Calculated properties

- TiZrHf2Si4 (space group Pm), biaxial ε∥ = +0.75%, (100) plane: GGA-PBEsol density of electronic states g(E) within roughly 0.2 eV on either side of the Fermi level 0.260 states/eV per atom, energy difference ΔE with respect to the unstrained lattice 1.769 meV per atom, average of the two in-plane principal stresses (tension taken as positive) 2.385 GPa
- MnFePdCo (space group P4mm): WC density of electronic states g(E) within roughly 0.2 eV on either side of the Fermi level 0.766 states/eV per atom, mean carrier speed at the Fermi energy 2.912 10⁵ m/s, spin polarization near the Fermi level -51.71 %, maximum site-projected spin moment 3.425 Bohr magnetons
- TaSnS3Se, sheet, +2% biaxial strain in its plane: rSCAN density of electronic states g(E) within roughly 0.2 eV on either side of the Fermi level 0.335 states/eV per atom
- Ti2HfSi2 (space group I4/mmm): WC density of electronic states g(E) within roughly 0.2 eV on either side of the Fermi level 0.686 states/eV per atom
- SrAl2Si2 (space group P-3m1), -1% uniaxial strain along [0001]: GGA-PBE density of electronic states g(E) within roughly 0.2 eV on either side of the Fermi level 0.137 states/eV per atom, energy difference ΔE with respect to the unstrained lattice 0.713 meV per atom, σ (uniaxial, tension positive) -0.928 GPa
- NbTiBa2O6 (space group P4/mmm): r²SCAN density of electronic states g(E) within roughly 0.2 eV on either side of the Fermi level 0.213 states/eV per atom
- AgInO (space group P4/mmm): GGA-PBE density of electronic states g(E) within roughly 0.2 eV on either side of the Fermi level 0.168 states/eV per atom, mean carrier speed at the Fermi energy 6.945 10⁵ m/s
- ZnCd3 (space group Pm-3m): GGA-PBEsol density of electronic states g(E) within roughly 0.2 eV on either side of the Fermi level 0.342 states/eV per atom
- NbTaC (space group P3m1), biaxial ε∥ = +1.5%, (0001) plane: GGA-PBE density of electronic states g(E) within roughly 0.2 eV on either side of the Fermi level 0.314 states/eV per atom
- Ta2Nb4C3 (space group P-3m1), -0.75% uniaxial strain along [1-100]: GGA-PBE (remark: doubtful) density of electronic states g(E) within roughly 0.2 eV on either side of the Fermi level 0.329 states/eV per atom
- Ti3Hf2N5 (space group R-3m): TPSS density of electronic states g(E) within roughly 0.2 eV on either side of the Fermi level 0.402 states/eV per atom
- tantalum(IV) carbide (space group P-62m), cell parameters taken from TaN: DFT-LDA density of electronic states g(E) within roughly 0.2 eV on either side of the Fermi level 0.671 states/eV per atom, isotropic shear modulus μ (Hill approximation) 65.82 GPa, Young's modulus (Voigt–Reuss–Hill average) 186.3 GPa, single-crystal elastic constant C11 369.8 GPa, single-crystal elastic constant C12 336.6 GPa, single-crystal elastic constant C13 336.7 GPa [experimental value: unstrained TaC (B1, Fm-3m): shear modulus 220 GPa (300 K); unstrained TaC (Fm-3m): Young's modulus 560 GPa]